We ran r2SCAN meta-GGA on ZrPd$_9$Sn$_2$ in No. 123 and found that its Sn 5p orbital occupancy per atom is 2.4 and its occupied Sn 5p band centre relative to E$_F$ is -4.43 eV.
We ran r2SCAN meta-GGA on ReAl$_6$ in No. 63 and found that its Re 5d orbital occupancy per atom is 6.6, its occupied Re 5d band centre relative to E$_F$ is -2.69 eV, its Al 3p orbital occupancy per atom is 2.1 and its occupied Al 3p band centre relative to E$_F$ is -4.19 eV.
When Gd$_2$Zr$_2$O$_7$ in No. 12 is calculated with r2SCAN meta-GGA, the Gd 5d orbital occupancy per atom is 1.2, the Gd 5d-band center vs. VBM (occupied states) is -2.09 eV, the Gd 4f orbital occupancy per atom is 7.1, the Gd 4f-band center vs. VBM (occupied states) is -1.81 eV, the Zr 4d orbital occupancy per atom is 1.8 and the Zr 4d-band center vs. VBM (occupied states) is -2.33 eV.
When SrIr$_4$P$_3$ in No. 123 is calculated with r2SCAN meta-GGA, the Ir 5d orbital occupancy per atom is 7.9, the occupied Ir 5d band centre relative to E$_F$ is -3.78 eV, the P 3p orbital occupancy per atom is 3.6 and the occupied P 3p band centre relative to E$_F$ is -5.63 eV.
When PaS$_3$ in No. 11 is calculated with r2SCAN+rVV10, the Pa 6d orbital occupancy per atom is 2.6, the Pa 5f orbital occupancy per atom is 1.7, the occupied Pa 5f band centre relative to E$_F$ is -2.29 eV, the S 3p orbital occupancy per atom is 4.2 and the occupied S 3p band centre relative to E$_F$ is -3.66 eV.
When Rb$_2$Pu$_3$O$_8$(SeO$_3$)$_2$ in No. 2 is calculated with r2SCAN+U, the Rb 4p orbital occupancy per atom is 6.0, the Rb 4p-band center vs. VBM (occupied states) is -9.00 eV, the Pu 6d orbital occupancy per atom is 1.6, the Pu 6d-band center vs. VBM (occupied states) is -3.71 eV, the Pu 5f orbital occupancy per atom is 4.8 and the Pu 5f-band center vs. VBM (occupied states) is -2.04 eV.
We ran r2SCAN meta-GGA on TiTaGaC in No. 187 and found that its Ga 4p orbital occupancy per atom is 2.3, its occupied Ga 4p band centre relative to E$_F$ is -3.09 eV, its C 2p orbital occupancy per atom is 3.3 and its occupied C 2p band centre relative to E$_F$ is -4.40 eV.
When YAgSnS$_3$ in No. 62 is calculated with r2SCAN meta-GGA, the S 3p orbital occupancy per atom is 4.7 and the S 3p-band center vs. VBM (occupied states) is -2.95 eV.